When Gd3Sc2Al3O12 (P1) is calculated with DFT (r2SCAN), the crystallographic density Dx is 6.48 g/cm^3, the decomposition energy (negative if stable) is 70 meV atom⁻¹ and the cohesion energy is 6.84 eV per atom. As measured, Gd3Sc2Al3O12 (Ia-3d) has a density of 5.822 g/cm³ (single crystal).